Computed values

Calculations on tetragonal PbTl4Te3 (I4/mcm) with MS2 yield a lattice constant a of 8.771 Å and a c lattice constant of 13.032 Å. When PbTl4Te3 (I4/mcm) is measured, a = 8.84, c = 13.06 Å (tetragonal). With B3LYP, we obtain for wurtzite ZnO (remark: the highest polar mode's) an ωTO(Γ) of 381 cm-1. As measured, it has a zone-centre TO phonon of 407 cm⁻¹ (wurtzite, E1, bulk, Raman).